BaSrAg₂Se₂F₂ (P4mm, tetragonal) / HSE06 / calculated E_g^dir 2.13 eV / calculated E_g^SOC 2.04 eV
Eu₂SiN₃ (Cmce, orthorhombic), Eu-151 Mossbauer data / r2SCAN / site-averaged isomer shift δ_IS (rel. to EuF₃) -5.2 mm/s
Sr6MgAg2 (Immm) / r2SCAN / average volume per atom 40.1 A^3/atom
YCo2Sb2 (P4/nmm) / r2SCAN / optical absorption per unit volume of a small spherical particle in water between 400 and 700 nm 16 μm²/μm³ / optical absorption per unit volume of a small spherical particle in water between 700 and 1350 nm 7.6 μm²/μm³
ZrPd5Au2 (Pbam) / r2SCAN / imaginary part of the interband dielectric function at 3 eV 17 / imaginary part of the interband dielectric function at 5 eV 6.1
La₂MgCoSb (P4/mmm, tetragonal) / r²SCAN+rVV10 / color coordinate L* 73 / a* (CIELAB colour) -2 / b* (CIELAB color) -5 / C*_ab 5
C₃₂H₂₂Cl₂N₂O₄Pd (P1̄, triclinic) / r²SCAN+rVV10 / electron mass 7° off the [011] direction 1.6 m_0 / electron mass 12° off the [011̄] direction 7.5 m_0 / effective electron mass at 3° to the a* axis 29 m_0
K₃AgMn₂Cl₈ (P3̄m1, trigonal) / r²SCAN+U+rVV10 / formation energy per atom -1.69 eV per atom
CaFeBN (P4/nmm, tetragonal) / r2SCAN / logarithmic volume derivative of the magnetic moment 1.04 / bulk modulus under hydrostatic loading 122 GPa
CrZrVO₆ (P4₂nm, tetragonal) / r²SCAN+U / mean local plus induced spin moment per Cr atom 3 Bohr magnetons
Fe₂GeO₅ (Cmcm, orthorhombic) / r²SCAN+U shifted to the HSE06 gap / index of refraction for a-polarized light (589 nm) 2.17 / b-axis refractive index at 589 nm 2.19 / refractive index n_c at 589 nm 2.13
K₄P₄O₁₂·2H₂O (P1̄, triclinic) / r2SCAN / conduction-band effective mass at 10° from the normal to the (001) plane 0.58 m_0 / effective electron mass m*_e (⊥ to that direction) 0.54 m_0